DFT results

Within ωB97X-D3(BJ), the protonolysis reaction Rh(CH3O)2Cl(g) + CH3OH(g) → Rh(CH3O)3(g) + HCl(g) is found to have an interatomic distance R(Rh-O) of the newly created bond in the first product of 1.83 Å, a Mayer bond order between the newly bonded Rh and O atoms in the first product of 0.88, a Hirshfeld charge q(Rh) in the first product of 0.53 e, a H-Cl distance (new bond, second product) of 1.28 Å and a H–Cl Mayer bond order in the second product (new bond) of 0.99.